Simulation summary

* O hopping along Pb(for Si⁰)-Si²⁺-CH2(for O) at a Si(111)/SiO2 interface, model C (entry 45: Si-Si 2.42 Å, Si-O-Si 139°): HSE06 energy change in the hop 1.01 eV, migration barrier 3.82 eV
* Al hop via O–Si⁴⁺–O in a-SiO2 (model A, site 79, θ(Si–O–Si) = 137°, 138°, strain ε = -2.5%): HSE06 energy change in the hop 0.204 eV, migration barrier 1.92 eV
* C hop NH (O site) → Si⁴⁺ → O at SiO2/Si(001) (model A, around site 4, Si-O-Si = 126° and 162°, ε = +6.0%): PET-MAD (a learned potential) energy change in the hop 1.35 eV, migration barrier 2.51 eV
* P hopping along Si⁰-Si³⁺-NH(for O) at a Si(110)/SiO2 interface, model A (entry 43: Si-Si 2.37 Å, Si-O-Si 145°) at +1.5% strain: r²SCAN (CP2K, relaxed, test path: True) energy change in the hop 1.09 eV, migration barrier 2.78 eV
* O hopping along Si⁰-Sn(for Si²⁺)-CH2(for O) at a Si(001)/SiO2 interface, model A (entry 10: Si-Si 2.37 Å, Si-O-Si 138°): PET-MAD (a learned potential) energy change in the hop 1.11 eV, migration barrier 2.84 eV
* As migrating at the Si(001)–SiO2 boundary (path Si⁰→Si³⁺→O, model A, entry #5, r(Si–Si) = 2.33 Å, θ(Si–O–Si) = 131°): PET-MAD (a learned potential) energy change in the hop 2.73 eV, migration barrier 2.74 eV
* S hopping along Ge(for Si⁰)-Si²⁺-S(for O) at a Si(111)/SiO2 interface, model C (entry 45: Si-Si 2.42 Å, Si-O-Si 139°): PET-MAD (a learned potential) energy change in the hop 0.964 eV, migration barrier 2.06 eV
* S hopping along Si¹⁺-O-Si³⁺ at a Si(001)/SiO2 interface, model B (across 31: Si-O-Si 167°) at +6.0% strain: PET-MAD (a learned potential) energy change in the hop 0.358 eV, migration barrier 2.22 eV
* Ge hopping along Si⁰-Si²⁺-O at a Si(001)/SiO2 interface, model A (entry 3: Si-Si 2.40 Å, Si-O-Si 126°) at +2.0% strain: PET-MAD (a learned potential) energy change in the hop -0.237 eV, migration barrier 0.681 eV
* lithium diffusion via Si⁰–Si²⁺–O at the +8.0% strained Si(001)/SiO2 interface (model A, entry 20, d(Si–Si) = 2.36 Å, ∠Si–O–Si = 139°) for charge q = +1: HSE06 (CP2K, on a learned potential's structure) energy change in the hop -0.740 eV, migration barrier 0.0904 eV
* O diffusion along the Si³⁺-Si³⁺-O path at the Si(001)/SiO2 interface (model B, entry 36, Si-Si distance 2.26 Å, Si-O-Si angle 145°): PET-MAD (a learned potential) energy change in the hop 6.24 eV, migration barrier 6.54 eV
* Ga hopping along CH2(for O)-Si⁴⁺-CH2(for O) at a Si(110)/SiO2 interface, model A (around 42: Si-O-Si 164° and 121°) at -1.2% strain: PET-MAD (a learned potential) energy change in the hop 0.505 eV, migration barrier 1.14 eV
* H migration along Si⁰–Ge–CH2 (Ge on the Si²⁺ site, CH2 on the O site) at the Si(110)/SiO2 interface under +3.0% strain (model H, entry 20, Si–Si = 2.40 Å, ∠Si–O–Si = 129°): PET-MAD (a learned potential) energy change in the hop 0.289 eV, migration barrier 1.63 eV
* Si hopping along Si⁴⁺-NH(for O)-Si⁴⁺ in amorphous SiO2, model G (across 21: Si-O-Si 130°): HSE06 energy change in the hop -0.813 eV, migration barrier 0.878 eV
* Si migration along O-Si⁴⁺-O at the Si(001)/SiO2 interface (model A, around site 1, Si-O-Si angles 118° and 132°): PET-MAD (a learned potential) energy change in the hop -0.995 eV, migration barrier 0.214 eV
* tellurium hop along the 144° Si(II)–O–Si(III) linkage (no. 28) at the +3.0%-strained Si(110)/SiO2 interface (model C): PET-MAD (a learned potential) energy change in the hop 0.852 eV, migration barrier 1.21 eV
* Pt hopping along O-Si⁴⁺-CH2(for O) at a Si(110)/SiO2 interface, model G (around 37: Si-O-Si 158° and 150°) at -0.1% strain: HSE06 energy change in the hop -0.629 eV, migration barrier 0.361 eV
* B hopping along Si⁰-Si³⁺-S(for O) at a Si(110)/SiO2 interface, model A (entry 34: Si-Si 2.42 Å, Si-O-Si 143°) at -1.2% strain with charge +1: PET-MAD (a learned potential) energy change in the hop 0.603 eV, migration barrier 2.41 eV
* C hopping along Si⁰-Sn(for Si³⁺)-NH(for O) at a Si(110)/SiO2 interface, model D (entry 7: Si-Si 2.23 Å, Si-O-Si 127°): PET-MAD (a learned potential) energy change in the hop 3.08 eV, migration barrier 4.65 eV
* C hopping along Si³⁺-O-Si³⁺ at a Si(110)/SiO2 interface, model H (across 38: Si-O-Si 162°): PET-MAD (a learned potential) energy change in the hop 1.35 eV, migration barrier 1.35 eV
* Sb diffusion along Si⁴⁺–O–Si⁴⁺ in a-SiO2 (model A, crossing 1, ∠Si–O–Si = 119°): HSE06 (VASP, on relaxed structures) energy change in the hop -0.313 eV, migration barrier 0.274 eV
* As hop along Si(0)-Sn-O (Sn in place of Si(II), Si(001)/SiO2 interface, model A, entry #32, r(Si-Si) = 2.36 Å, θ(Si-O-Si) = 142°): PET-MAD (a learned potential) energy change in the hop 1.67 eV, migration barrier 2.38 eV
* a-SiO2 model B with N migrating along O-Si(IV)-O around site 137 (Si-O-Si = 164° and 131°): PET-MAD (a learned potential) energy change in the hop -0.218 eV, migration barrier 1.96 eV
* single Xe atom moving along the O–Si⁴⁺–O linkage around site 21 (θ(Si–O–Si) = 150°, 141°) at the model B Si(001)–SiO2 interface: PET-MAD (a learned potential, repeats: 2x2x1) energy change in the hop -0.729 eV, migration barrier 5.21 eV